First-principles data

Compound	Symmetry	System	Method	Remark	Result
OH/H-terminated GaAs(110) (one OH on each top-layer Ga, one H on each top-layer As)	-	Mo atom (in ClMoO2; bonded to 2 O and Cl, and to O of the surface) of the adsorbed product of the step O-H* + MoO2Cl2 → O-MoO2Cl* + HCl, areal coverage of 0.74 per square nanometer	r2SCAN ΔSCF on r2SCAN+rVV10 geometries	its lab check passed, but had no case like this; the surface is metastable, as it has a lower form; its calibration, in a metal, may not carry over; the product may have lower forms; less sure, as electrons probably drifted into a level that the hole pulls down; functionals disagree widely; less sure for a transition metal in a compound	Mo 3d5/2 BE (vs. E_vac of the adsorbate-free surface, one-point calibration to experiment) 236.79 eV
O-vacancy defect near the interface of an amorphous Al2O3 film on amorphous SiO2	-	a-Al2O3 side, 2.1 Å from interface 2, site with 3 Al nearest neighbors	TASK	one site in one model; includes a wider rearrangement of the stack; not converged with the cell's size; a lower structure may be missing; the same calculation in HSE06 missed its lab check	ε(+2/0) − E_VBM, a-Al2O3 2.29 eV
gas-phase dissociation Mo(NtBu)H2 → MoH2 + NtBu	-	-	PBE0-D3(BJ)//ωB97X-D3(BJ)	not checked against measurements	dissociation energy at 0 K 4.27 eV
interstitial Al in amorphous SiO2	-	most stable site in each amorphous cell, cell-averaged	r2SCAN+rVV10 on r2SCAN geometries	not checked against measurements; a learned potential made the glass	(3+/+) CTL above the VBM 1.62 eV; (+/0) CTL above the VBM 4.09 eV
single Sb adatom on a free-standing h-BN monolayer containing a single N vacancy	-	-	HSE06+rVV10 on r2SCAN+rVV10 geometries	the same calculation in r2SCAN+rVV10 missed its lab check	binding energy at the global-minimum site with respect to the free atom, positive if bound 4.55 eV; penetration transition-state energy vs. free atom 1.90 eV; energy at the most stable site relative to an adatom on the pristine sheet -4.38 eV; transition-state energy for passing through the sheet, relative to an adatom on the pristine sheet 2.07 eV
unsupported 6-cation-layer ZrO2 (100) slab cleaved from the monoclinic P21/c phase	-	after adsorption of 2 H2O per 28 Å² on each of the two surfaces	one-shot HSE06 on r2SCAN+rVV10 orbitals and geometries	the same calculation in r2SCAN+rVV10 missed its lab check	E_surf (mean of both faces, relative to the crystal and free H2O at 0 K) -0.02 J m-2; mean H2O uptake energy per molecule, relative to the adsorbate-free film (negative if downhill) -1.420 eV
R3m InGaZnO4 with Ti substituted for 4% of the Ga atoms (4.9×10²⁰ cm⁻³)	-	periodically doped crystal, Ga and Zn segregated by layer, neutral dopants, cell held at the pristine r2SCAN size and shape, no spin-orbit interaction	LAK on r2SCAN geometries	not checked against measurements	carrier group velocity at the Fermi surface divided by that of the pristine host band, corrected for the array's zone folding 0.98; spectral weight of the unfolded band at the Fermi surface 99 %; titanium admixture in the band at the Fermi energy 0.3 %; projection of the pristine host band onto the atom the dopant replaces, at the Fermi surface 0.7 %
Sr2PbGe2	No. 65	DFT-r2SCAN optimised structure, a0 < c0 < b0	LAK	-	product of bulk resistivity and electron mean free path for current along a, with constant mean free path 20.7 ×10⁻¹⁶ Ω m²; ρ₀λ product along b (constant mean free path approximation) 33.0 ×10⁻¹⁶ Ω m²; ρλ along the c axis at constant λ 20.4 ×10⁻¹⁶ Ω m²; ratio λ/⟨σ⟩ of mean free path to direction-averaged conductivity (constant λ) 23.5 ×10⁻¹⁶ Ω m²
corundum-type Ga2O3	-	Hf atom occupying a Ga lattice site, charge state +1, free-carrier scattering neglected, defect concentration 1 × 10²⁰ cm⁻³, T = 300 K, RTA	PBEsol (partly with r2SCAN force constants) + T-matrix and Boltzmann transport	the same calculation in r2SCAN missed its lab check on dopants that give free carriers; the defect's scattering is probably a little low	phonon frequency at 50% cumulative lattice thermal conductivity 2.4 THz; phonon MFP Λ at κ_cum/κL = 50% 52 nm
In_Ir in the outermost atomic layer of Ir(100)	-	-	rev-vdW-DF2	the real surface reconstructs, unlike this one	In height above the topmost atoms of the clean surface 0.63 angstrom; distance of In from the ideal lattice position 0.63 angstrom; In–Ir NN distance 2.85 angstrom; net Bader charge of In 0.64 e; greatest distance moved by a host atom 0.05 angstrom
substrate-free 1L-GaS with one adsorbed Sn atom	-	-	rev-vdW-DF2	such values missed their lab check	(0/-) CTL above the VBM 2.17 eV; (0/-) CTL below the CBM 0.26 eV; (0/-1) transition level referenced to vacuum -4.28 eV
(001)-oriented SrRuO3/P4mm-BaTiO3/SrRuO3 heterostructure with RuO2-terminated electrodes under short-circuit boundary conditions	-	ferroelectric thickness 17 cation layers, BaO terminal planes, -1% strain along both in-plane axes, cubic perovskite SrRuO3 contacts strained to match the film, abrupt interfaces, one domain, first layer next to the electrode that P points away from	r2SCAN+rVV10	not checked against measurements	layer-projected DOS at the Fermi energy, cation layer 7 3e-07 per eV per cation; layer-projected DOS at the Fermi energy, cation layer 8 4.1e-07 per eV per cation; layer-projected DOS at the Fermi energy, cation layer 9 3.4e-08 per eV per cation; layer-projected DOS at the Fermi energy, cation layer 10 4e-06 per eV per cation; layer-projected DOS at the Fermi energy, cation layer 11 4.5e-07 per eV per cation; layer-projected DOS at the Fermi energy, cation layer 12 7.9e-05 per eV per cation